Calculated properties

Ca1 Sb3 in P-1, #2; r2SCAN+rVV10; average Bader charge of Ca 1.41 e; average Bader charge of Sb -0.47 e
Cu4 Ni1 Sc1 in F-43m, #216; r2SCAN; scandium 3d density of states at the Fermi energy per eV per scandium atom 1.43; nickel 3d density of states at the Fermi energy per eV per nickel atom 0.52; copper 3d density of states at the Fermi energy per eV per copper atom 0.21
Gd2 O9 W2 in Cmcm, #63; HSE06; calculated band gap 3.61 eV
niobium tin carbide MAX phase; r2SCAN; average Bader charge of Nb 1.28 e; average Bader charge of Sn -0.67 e; average Bader charge of C -1.89 e